Computed values

Calculations on gaseous MoCpMe(CO) (name: carbonyl(cyclopentadienyl)(methyl)molybdenum) with PBE0-D3(BJ)//ωB97X-D3(BJ) (remark: not checked against measurements; a ground state's spin is unsure) yield a vertical ionization energy of 6.97 eV, an adiabatic ionization potential of 6.23 eV, a vertical EA of 1.01 eV and an EA_ad of 1.23 eV. With ωB97M-V/SMD//B3LYP-D4, we obtain for the first transition state in the aqueous cleavage of the Si-O bond of Si((CH2)3NH2)(OH)2-OSiH3 (a cluster model of a low-k film or a silane's monolayer) by HF2⁻ (3 further explicit waters, etchant at 1 mol/L, associative path; at this point: Si-F forms) a Wiberg bond index of the Si–O bond to the leaving group of 0.63, a central Si atomic charge (IAO) of 1.79 e, an IAO charge on the leaving O of -1.03 e and a Wiberg bond order (WBO) of the forming silicon–fluorine bond of 0.21.